{"formula": "isolated slab with 8 metal-atom layers built from bulk P42/nmc Hf0.5Zr0.5O2 in the (100) orientation", "case": "indexed using lattice parameters 3.6, 3.6 and 5.2 Å, alternating planes of hafnium and zirconium, uptake of 5 H2O per 37 Å² cell on each face", "xc": "LDA on r²SCAN+rVV10 geometries", "remark": "not checked against measurements; some molecules are loosely bound and turn easily; sensitive to the arrangement of H", "absolute vacuum-level difference between the two surfaces [eV]": 0.59}
{"formula": "free-standing α-Al2O3 in the corundum structure (R-3c, (10-10) slab, thickness = 12 cation layers)", "case": "indices for (a, b, c) = (4.8, 4.8, 13.0) Å, 3 HF(ads) per 62 Å² on each side", "xc": "LDA on r²SCAN+rVV10 geometries", "remark": "not checked against measurements; sensitive to the arrangement of H", "absolute vacuum-level difference between the two surfaces [eV]": 0.00}
{"formula": "isolated slab with 8 metal-atom layers built from bulk P42/nmc HfO2 in the (100) orientation", "case": "orientation given for a 3.6 × 3.6 × 5.2 Å bulk cell, each surface with 1 NH in place of 1 O per 37 Å²", "xc": "PBEsol on r²SCAN+rVV10 geometries", "remark": "not checked against measurements; the film left that phase as it relaxed, and what it became depends on the search; sensitive to the arrangement of H", "absolute vacuum-level difference between the two surfaces [eV]": 0.00}
{"formula": "substrate-free ZrO2 film 8 cation layers thick, cut parallel to the (011) plane of the non-polar Pbcn crystal", "case": "indices for (a, b, c) = (5.0, 5.6, 5.2) Å, 2 H2O(ads) per 38 Å² on each side", "xc": "r²SCAN on r²SCAN+rVV10 geometries", "remark": "not checked against measurements; the Pbcn crystal isn't quite a minimum; it may have no barrier to the lower form; sensitive to the arrangement of H; only metastable", "absolute vacuum-level difference between the two surfaces [eV]": 0.00}
{"formula": "freestanding 6-cation-layer (100) slab cleaved from bulk C2/m β-Ga2O3", "case": "2 H2O adsorbed per side per 35 Å², (2×1) surface unit cell, indices of the 12.2 × 3.0 × 5.8 Å bulk cell", "xc": "PBEsol on r²SCAN+rVV10 geometries", "remark": "not checked against measurements; sensitive to the arrangement of H", "absolute vacuum-level difference between the two surfaces [eV]": 0.32}
{"formula": "a free-standing (11-20) film of 10 cation layers cut from wurtzite (P63mc) ZnO", "case": "with 2 H2O taken up on each face per 29 Å² cell", "xc": "LDA on r²SCAN+rVV10 geometries", "remark": "not checked against measurements; sensitive to the arrangement of H", "absolute vacuum-level difference between the two surfaces [eV]": 0.02}
{"formula": "unsupported 6-cation-layer slab model of the brookite TiO2 (001) surface", "case": "indices for (a, b, c) = (9.2, 5.4, 5.1) Å, 2 NH3(ads) per 50 Å² on each side", "xc": "r²SCAN+rVV10", "remark": "not checked against measurements; sensitive to the arrangement of H", "absolute vacuum-level difference between the two surfaces [eV]": 0.01, "ionisation energy change ΔIE from the bare film (bulk band-edge reference, two-face average) [eV]": -1.31}
{"formula": "free-standing rutile (P42/mnm) SnO2(101) slab with 6 cation layers", "case": "HCl coverage of 1 per 27 Å² on each side", "xc": "r²SCAN+rVV10", "remark": "not checked against measurements; sensitive to the arrangement of H", "absolute vacuum-level difference between the two surfaces [eV]": 0.00, "ionisation energy change ΔIE from the bare film (bulk band-edge reference, two-face average) [eV]": 0.48}